Computed values

[HSE06] Cs2NaInF6 in Fm-3m: theoretical Eg (direct) = 7.87 eV, theoretical SOC-corrected band gap = 7.79 eV